Calculations on the reaction Ta-O-H* + LaCp3 → Ta-O-La(C5H5)2* + CpH (next cycle's ligand exchange; following O-H* + TaCl5 → O-TaCl4* + HCl and then O-TaCl4* + H2O → O-TaCl3(OH)* + HCl and then O-TaCl3(OH)* + H2O → O-TaCl2(OH)2* + HCl and then O-TaCl2(OH)2* + H2O → O-TaCl(OH)3* + HCl and then O-TaCl(OH)3* + H2O → O-Ta(OH)4* + HCl; the grafted Ta is bonded to one O and one OH of the surface) on SiO2(101) (α-cristobalite, 4.9 single silanols/nm²) (cell area 1.63 nm²) with HSE06-D3(BJ)//r²SCAN+rVV10 (remark: not checked against measurements) yield an adsorption energy before reaction (negative if bound) of -1.62 eV, a reaction energy (from the separated reactants to the separated products) of -0.93 eV, a reaction energy (from the separated reactants to the separated products, at the best site found) of -1.37 eV, a reaction energy (from the separated reactants to the adsorbed products, before desorption) of -1.70 eV and a desorption energy of the gaseous product of 0.76 eV.

Calculations on the etch step (*Ge)GeF3 + HF(g) → *GeH + GeF4(g) (HF breaking the last Ge-Ge back bond) on Ge(111), with one H on each top Ge atom (1.25 nm² cell) with r²SCAN+rVV10 (remark: not checked against measurements) yield an adsorption energy before reaction (negative if bound) of -0.40 eV, a reaction energy (from the separated reactants to the separated products) of 0.52 eV, a reaction energy (from the separated reactants to the adsorbed products, before desorption) of 0.32 eV and a desorption energy of the gaseous product of 0.20 eV.

With rev-vdW-DF2//r²SCAN+rVV10, we obtain for the reaction GeH3SiH3(g) + H* → SiH3* + GeH4(g) (exchange with a surface group; the molecule's Si atom gives one of its own H atoms to the leaving group, and takes the surface's) at a surface Si atom on (2×1) phase of H-capped Si(001) (cell area 2.36 nm²) (remark: not checked against measurements) an adsorption energy before reaction (negative if bound) of -0.38 eV, a reaction energy (from the separated reactants to the separated products) of -0.20 eV, a reaction energy (from the separated reactants to the adsorbed products, before desorption) of -0.34 eV and a desorption energy of the gaseous product of 0.14 eV.